{"compound": "L12 NbRh3", "method": "HSE06", "isotropic shear modulus [GPa]": 173, "isotropic Young's modulus [GPa]": 432, "isotropic Poisson's ratio": 0.250, "elastic constant C11 [GPa]": 466, "elastic constant C12 [GPa]": 199, "elastic constant C13 [GPa]": 199}